Calculated properties

| compound | system | theory | result |
|---|---|---|---|
| AlF3 on Ir(111) | - | rev-vdW-DF2 | smallest bond length between Al of the adsorbate and Ir of the surface 2.54 Å; smallest bond length between F of the adsorbate and Ir of the surface 2.29 Å; longest Al-F bond length in the adsorbate 1.75 Å |
| Al(acac) adsorbed on Al/Ir-terminated IrAl(110) | acac: acetylacetonate | rev-vdW-DF2 | smallest bond length between Al of the adsorbate and Ir of the surface 2.45 Å; shortest bond from adsorbate Al to surface Al 2.91 Å; longest C-C bond length in the adsorbate 1.49 Å; d(Al–O) in the adsorbate 1.83 Å; d(C–O) in the adsorbate 1.30 Å |